Calculated properties

Crystal  Space group  Case  Theory  Remark  ¹⁹⁷Au isotropic hyperfine coupling constant [MHz]  Dipolar part T of the ¹⁹⁷Au hyperfine coupling (A∥ = a_iso + 2T) [MHz]
tetragonal strontium titanium trioxide  I4/mcm  Au_Ti defect, charge -2, spin 1/2, about C1 symmetry, nucleus: Au with 6 O at 2.09 to 2.33 Å, part of the defect and with the most spin  PBEsol on HSE06 geometries  transition-metal guests' couplings missed their lab check; this charge is never the stable one; some of the distortion may be the host's own; the orbital term is left out, and may be large  -108  -22.1
MgO (magnesium monoxide)  -  Au_Mg defect, charge +1, spin 1, about Oh symmetry, nucleus: Au with 6 O at 2.17 Å, part of the defect and with the most spin  DD-PBE0 on HSE06 geometries  transition-metal guests' couplings missed their lab check; the orbital term is left out, and may be large  -173  0.00
4H-carborundum  -  Au_Si defect, 4H polytype, charge 0, spin 3/2, on the hexagonal site of Si, about C3v symmetry, nucleus: Au with 4 C at 2.12 to 2.13 Å, part of the defect and with the most spin  HSE06  transition-metal guests' couplings missed their lab check; the orbital term is left out, and may be large  -76.0  -0.13